According to r2SCAN, Li2CeBeO4 [I-42m] has a D_calc of 4.95 g/cc, a signed distance to the hull of all other phases (positive above) of 121 meV/atom and an E_coh per atom of 5.55 eV per atom.
At the LDA level, S8V3Zr [P-3m1, No. 164] shows a D_calc of 4.19 g/cc and a D(EF) of 0.74 per eV per atom.
At the r2SCAN level, O5RuS [C2/c, No. 15] shows a D_calc of 4.21 g/cc, a signed distance to the hull of all other phases (positive above) of -41 meV/atom and an E_coh per atom of 4.57 eV per atom.
At the r2SCAN level, Cs2O3Pb [Cmcm, No. 63] shows a D_calc of 6.37 g/cc, a signed distance to the hull of all other phases (positive above) of -59 meV/atom and an E_coh per atom of 3.47 eV per atom.
At the r2SCAN level, Co3Be4As [R-3m] (no spin) shows a D_calc of 6.43 g/cc, an E_coh per atom of 4.10 eV per atom and a D(EF) of 0.461 per eV per atom.
At the r2SCAN level, Ni2PtO4 [Cmmm] shows a D_calc of 8.29 g/cc, a signed distance to the hull of all other phases (positive above) of 62 meV/atom and an E_coh per atom of 4.66 eV per atom.
According to r2SCAN+U, NiO4Te [P21/c, No. 14] has a D_calc of 6.29 g/cc and a signed distance to the hull of all other phases (positive above) of -55 meV/atom.
At the PBE level, Ti5Os3Cu4 [P4/mmm] shows a D_calc of 10.43 g/cc, a signed distance to the hull of all other phases (positive above) of 3 meV/atom, an E_coh per atom of 5.89 eV per atom and a D(EF) of 0.52 per eV per atom.